DFT-PBEsol gives Al2GaB2As5 (Imm2) (remark: doubtful: the gap is so narrow that the bands may be inverted) an electron effective mass m* of 0.36 m_e.

HISS predicts that In5As4Sb (Imm2) has an electron effective mass m* of 0.04 m_e.

GFN1-xTB (tight binding) gives B5N4As (I-4) an electron effective mass m* of 0.69 m_e.

mBJ gives VCu2LiSeS3 (Cm) (remark: doubtful) an electron effective mass m* of 3.99 m_e.